Simulation summary

1. zincblende GaAs, Ni_Ga center, charge-state-specific ground-state geometry: DD-r2SCAN double acceptor level (−/2−) above E_v 1.33 eV, pressure coefficient of the energy separation from the VBM up to the (-1/-2) level 0 meV/GPa, d(E_C − E_T)/dp, -1/-2 level 113 meV/GPa; vs observed: GaAs (F-43m): defect level above the valence band = 1.03 eV (for Ni, 202 K, second acceptor, substitutional, ODLTS photoionization)
2. indium gallium zinc oxide InGaZnO4 (P2/m, #10), Mg_Zn–N_O, with an ordered cation distribution, O site with local environment 2 Ga + 2 Zn, mean neighbour distance 1.99 Å, net spin moment 2 μB when the charge is +3 and 1 μB when it is +2, in a metastable geometry when it is +3: HISS (remark: one charge is never the lowest (negative U); the pair isn't bound at some charges; this method missed its lab check) triple donor level (3+/2+) above E_v 1.37 eV, triple donor level (3+/2+) below E_c 2.67 eV
3. monoclinic HfO2, Nb_Hf–Si_Hf, spin state with total moment 0 μB for defect charge +1 and 1 μB for defect charge 0: DD-r2SCAN donor level (+/0) above E_v 4.43 eV, donor level (+/0) below E_c 2.15 eV
4. bixbyite In2O3 (Ia-3), N on O's site next to interstitial H, net spin 1 μB at charge +3 and 0 μB at charge +2, in a metastable form at charge +2: r2SCAN meta-GGA (remark: it has rearranged away from the named sites; one charge is never the lowest (negative U); the pair isn't bound at some charges; this method missed its lab check) triple donor level (3+/2+) above E_v 0.49 eV, triple donor level (3+/2+) below E_c 1.18 eV
5. rhombohedral BaTiO3, Ru_i center: HSE06 hybrid DFT (remark: a lower state may be missing; less sure for a partly filled d or f shell; a charge may not be stable; the carriers may be the host's own; the host's gap is unsure; this method missed its lab check) transition level (5+/4+) above E_v 0.21 eV, transition level (5+/4+) below E_c 3.94 eV
6. w-AlN, Y_Al–Zr_Al, charge-state-specific ground-state geometry: DD-r2SCAN (remark: its two charges lie on unlike sites or axes; not checked against measurements) acceptor level (0/−) above E_v 5.47 eV, pressure coefficient of the energy separation from the VBM up to the (0/-1) level 8 meV/GPa, d(E_C − E_T)/dp, 0/-1 level 36 meV/GPa
7. diamond cubic Si, Au_Si–Te_Si, charge-state-specific ground-state geometry: HSE06 hybrid DFT (remark: the spin is unsure) donor level (+/0) above E_v 0.48 eV, pressure coefficient of the energy separation from the VBM up to the (+1/0) level 2 meV/GPa, d(E_C − E_T)/dp, +1/0 level -20 meV/GPa
8. cubic La2O3 (Ia-3, #206), Pt_i center: G0W0@r2SCAN + r2SCAN relaxation energies (remark: a lower state may be missing; spin-orbit coupling matters here, and is left out; less sure for a partly filled d or f shell; r2SCAN misplaces the host's 4f levels; the host's gap may be too narrow; not converged with the cell's size; not checked against measurements) transition level (2+/0) above E_v 2.18 eV
9. ZB InP, Be_In–P_In, charge-state-specific ground-state geometry: r2SCAN meta-GGA donor level (+/0) above E_v 0.84 eV, pressure coefficient of the energy separation from the VBM up to the (+1/0) level 16 meV/GPa, d(E_C − E_T)/dp, +1/0 level 70 meV/GPa
10. interstitially incorporated Co in amorphous La2Hf2O7, ground-state site in each structural model, averaged over models: DD-PBE0 on r2SCAN geometries (remark: not checked against measurements; a learned potential made the glass) triple donor level (3+/2+) above E_v 1.75 eV, double donor level (2+/+) above E_v 3.82 eV, donor level (+/0) above E_v 4.41 eV
11. 4H-SiC (P63mc), Sc on Si's site next to interstitial O, in its lowest form at each charge: DD-r2SCAN (remark: the spin is unsure; not checked against measurements) donor level (+/0) above E_v 0.47 eV, pressure coefficient of the energy separation from the VBM up to the (+1/0) level 6 meV/GPa, d(E_C − E_T)/dp, +1/0 level -3 meV/GPa
12. monoclinic Ga2O3, Ti_Ga–Zn_Ga, charge-state-specific ground-state geometry: DD-r2SCAN (remark: its two charges lie on unlike sites or axes; not checked against measurements) acceptor level (0/−) above E_v 4.65 eV, pressure coefficient of the energy separation from the VBM up to the (0/-1) level 11 meV/GPa, d(E_C − E_T)/dp, 0/-1 level 34 meV/GPa
13. nitrogen substituting for oxygen in amorphous gallium zinc oxide with Ga:Zn = 1:1, O site originally coordinated by two Ga at 1.85 and 1.89 Å and one Zn at 1.97 Å: HSE06 hybrid DFT (remark: a learned potential made the glass; not checked against measurements, and a related check on crystals missed; one site in one model; includes a lasting rearrangement of the glass) transition level (+/−) above E_v 1.17 eV
14. vanadium incorporated in place of tin in a single 1T-SnS2 layer in vacuum: dielectric-dependent range-separated hybrid r2SCAN (remark: a charge is only barely stable; such values missed their lab check) double acceptor level (−/2−) above E_v 3.54 eV, double acceptor level (−/2−) below E_c 0.04 eV, defect level ε(-1/-2) with respect to the vacuum level -4.48 eV
15. C (Fd-3m), O on C's site, net spin 0 μB at charge +2 and 1 μB at charge +1: r2SCAN meta-GGA (remark: one charge would lose its carrier to a band; this method missed its lab check) double donor level (2+/+) above E_v -0.08 eV, double donor level (2+/+) below E_c 4.44 eV
16. zinc-blende SiGe (F-43m), C on Si's site next to interstitial H, an ordered alloy, net spin 1 μB at charge 0 and 0 μB at charge -1, in a metastable form at charge -1: HSE06 hybrid DFT (remark: the same atoms are lower as another defect) acceptor level (0/−) above E_v 0.91 eV, acceptor level (0/−) below E_c 0.18 eV
17. ordered ZnSe0.25S0.75 (P-43m, #215), Ru_i center, alloy with ordered site occupancies: G0W0@r2SCAN + r2SCAN relaxation energies (remark: a lower state may be missing; less sure for a partly filled d or f shell; the host's gap may be too narrow; not converged with the cell's size; not checked against measurements) double donor level (2+/+) above E_v 1.54 eV
18. cristobalite-like GeSe2 (I-42d, #122), Ru_Ge center: G0W0@r2SCAN + r2SCAN+rVV10 relaxation energies (remark: less sure for a partly filled d or f shell; a lower state may be missing; a charge may not be stable; not converged with the cell's size; not checked against measurements) double acceptor level (−/2−) above E_v 2.17 eV, triple acceptor level (2−/3−) above E_v 2.34 eV
19. free-standing hexagonal BN monolayer with one N atom replaced by Ag: rev-vdW-DF2 (remark: the electrons may not be bound; such values missed their lab check) acceptor level (0/−) above E_v 4.28 eV, defect level ε(0/-1) with respect to the vacuum level -1.69 eV
20. Al8SbAs7 (F-43m), Pb on Al's site, an ordered alloy, on the 16e site with 4 As neighbours at a mean 2.48 Å: G0W0@r2SCAN + r2SCAN relaxation energies (remark: spin-orbit coupling matters here, and is left out; not converged with the cell's size; not checked against measurements) donor level (+/0) above E_v 1.31 eV
21. ZrSiO4 (I41/amd), Al on Si's site next to interstitial H, in its lowest form at each charge: HSE06 hybrid DFT (remark: the pair may not be bound; not checked against measurements) transition level (0/2−) above E_v 5.23 eV, pressure coefficient of the energy separation from the VBM up to the (0/-2) level 11 meV/GPa, d(E_C − E_T)/dp, 0/-2 level 17 meV/GPa
22. wurtzite GaN, Li_Ga–Mg_Ga, net magnetization 1 μB (q = 0), 2 μB (q = -1), metastable geometry for q = -1: HSE06 hybrid DFT acceptor level (0/−) above E_v 2.73 eV, acceptor level (0/−) below E_c 0.48 eV
23. clausthalite (PbSe), Al_i center: r2SCAN+rVV10 with HSE06 band edges + a hydrogenic model with r2SCAN's band mass (remark: a lower state may be missing; spin-orbit coupling matters here, and is left out; this method missed its lab check) triple donor level (3+/2+) above E_v 0.71 eV, triple donor level (3+/2+) below E_c 0.01 eV, double donor level (2+/+) above E_v 0.72 eV, double donor level (2+/+) below E_c 0.00 eV, donor level (+/0) above E_v 0.72 eV, donor level (+/0) below E_c 0.00 eV
24. beta-Si3N4, C_Si–Hf_Si, net magnetization 1 μB (q = +1), 0 μB (q = 0), metastable geometry for q = +1: DD-r2SCAN donor level (+/0) above E_v 0.79 eV, donor level (+/0) below E_c 6.16 eV